Simulation summary

Within scalar-relativistic Hartree-Fock, a pair of neutral Re and Tl atoms in vacuum (head-on approach along the lowest potential curve found, at the stated c.m. energy) (remark: not checked against measurements; lacks spin-orbit coupling, which matters here) is found to have an internuclear separation at closest approach for E = 1 eV of 2.486 Å, an internuclear separation at closest approach for E = 3 eV of 2.231 Å, an internuclear separation at closest approach for E = 10 eV of 1.906 Å, an internuclear separation at closest approach for E = 30 eV of 1.622 Å and an internuclear separation at closest approach for E = 100 eV of 1.300 Å.